DFT results

LDA gives Ga1 Zr2 (P6_3/mmc) a DOS within ~0.2 eV of EF of 0.946 states/eV per atom. PBEsol gives a neutral vacant Zn site in Cs1 K1 Sn1 Zn1 (Ama2) (calculated in a cell of 32 atoms) a calculated energy gap between occupied and unoccupied states of 0.191 eV. PBEsol gives Co3 Fe2 Ge1 (P-3m1) a bulk elastic modulus of 207 GPa. r2SCAN gives a (11-20)-oriented C1 Ge1 Si3 surface (R-3m) (slab thickness = 5.4 Å) a vacuum work function of 4.75 eV. r2SCAN+SOC gives neutral H at an interstitial site in Al1 Pt5 Sn1 (P4/mmm) (calculated in a cell of 28 atoms) a DOS within ~0.4 eV of EF of 0.381 states/eV per atom. HSE06 predicts that the (110) surface of Hf2NbCN2 (I4mm) (9.0 Å film) has a DOS within ~0.2 eV of EF of 0.243 states/eV per atom. HSE06+D3 predicts that CdAt2 (R-3m) has a lattice constant a of 4.370 Å, a c lattice constant of 43.11 Å, a ρ of 7.439 g/cm3, a mean nearest-neighbor separation of 3.086 Å and a mean layer spacing of 7.186 Å. PBEsol gives Ag5 Au6 Ge1 (Immm) (remark: without LO-TO splitting) a highest phonon wavenumber at q = 0 (without LO–TO splitting) of 160 cm^-1. MACE-MPA-0 (machine-learned potential) gives Ag1 B1 Rh4 Sc2 Zn1 (I4mm) a Hill-averaged shear modulus GH of 43.52 GPa, a Hill Young's modulus EH of 118.8 GPa, a max. Γ phonon freq. (computed cell) of 515.3 cm^-1, a ΔH_mix relative to Sc2Rh4Zn2B (I4/mmm) and Sc2Rh4Ag2B (I4/mmm) of 3.594 meV/atom, a Voigt-Reuss-Hill Poisson ratio ν_VRH of 0.365 and a longitudinal sound velocity vl (polycrystalline) of 4.906 km/s. PET-OMat-S (machine-learned potential) predicts that Rh1 Sc2 Zn1 (P4/mmm) (remark: without LO-TO splitting) has a highest phonon wavenumber at q = 0 (without LO–TO splitting) of 274 cm^-1. MACE-MPA-0 (machine-learned potential) gives a (10-10)-oriented Li1 Rh1 S2 surface (P-3m1) (slab thickness = 9.3 Å) a surface energy per unit area of 0.77 J m-2. r2SCAN gives a (11-20)-oriented N1 Sc2 surface (R-3m) (slab thickness = 4.8 Å) a surface energy per unit area of 1.84 J m-2. BEEF-vdW gives the (100) surface of CaAg2GeS4 (I222) (16.9 Å film) (remark: doubtful: it includes the strain energy of another functional's geometry) a surface energy per unit area of 0.21 J m-2. PBEsol predicts that Be substituting for Si (site 1 of 2) in FeSi2 (Cmce) (6.25% Be) (remark: doubtful: the moment doesn't fit the electron count, so bands are partly filled on this k-mesh) has a total spin moment ms of the cell of 1.671 μB and a largest on-site spin moment of 0.357 μB. r2SCAN predicts that Ce1 Cu1 O1 Te1 (P4/nmm) has a DOS within ~0.2 eV of EF of 0.541 states/eV per atom, a spin polarization near EF of 99.95 % and a largest on-site spin moment of 0.940 μB. HSE06 gives Si at the Pt position (site 2 of 2) in D024 TiPt3 (P6_3/mmc) (1 in every 24 substituted) a DOS within ~0.4 eV of EF of 0.342 states/eV per atom. SevenNet-l3i5+D3(BJ) (machine-learned potential) gives Ge1 In1 S3 (P-31m) an average volume per atom of 22.3 A^3/atom. r2SCAN predicts that a neutral In-on-Ga antisite (next to 3 As and 1 Sb) in In2Ga3As3Sb2 (Cm) (30-atom cell) has a mean radial displacement of the defect's first coordination shell (positive outward) of 0.135 Å and a largest host-atom relaxation distance of 0.142 Å. r2SCAN predicts that Ge1 Se3 Sr1 (C2/m) has a hole effective mass mh* harmonically averaged over directions of 0.791 m_0. PBEsol gives Y at the Ag position in L12 Pt3Ag (dopant: Y, 12.5%) a DOS within ~0.4 eV of EF of 0.884 states/eV per atom. HSE12 gives As substituting for Se (site 3 of 10) in a sheet of Hf2Sn2PtSe10 (5% As) a vacuum work function of 6.08 eV. DD-r2SCANH predicts that Ca at the Zr position (8-fold site) in Ge1 O8 Zr3 (I-42m) (1 in every 6 substituted) (remark: doubtful: the run may have ended in a false, metastable or unconverged electronic or spin state) has a calculated widest gap in the density of states around EF of 5.019 eV and a calculated energy gap between occupied and unoccupied states of 0.000 eV. r2SCAN predicts that a (10-11)-oriented Ge1 Sb2 Se2 Te2 surface (R-3m) (slab thickness = 7.1 Å) has a calculated electronic band gap of 0.00 eV. r2SCAN+SOC predicts that Y at the Lu position in Lu1 Pt2 Si2 (P4/nmm) (1 in every 8 substituted) has a ΔE_sub of -0.44 eV.